Experiment gives bulk CsSnS3 (triclinic, P-1) a band gap of 2.44 eV. When the (110) surface plane of CsSnS$_3$ (cesium tin sulfide) (space group P-1, No. 2) (10.8 Å thick layer) is calculated with HISS, the calculated smallest direct gap is 3.539 eV.
When a sheet of Pb2HgO2Cl2 (space group C2/m) (1 layer) is calculated with TPSS, the calculated smallest direct gap is 3.276 eV.
When RbGaSbH (11-20) (space group P3m1, No. 156) (4.4 Å thick layer) is calculated with r2SCAN, the calculated smallest direct gap is 1.530 eV.
We ran r2SCAN+D4 on a nanosheet of ZnPSeS$_2$ (space group C2/m, No. 12) (2 ML) and found that its calculated smallest direct gap is 2.528 eV.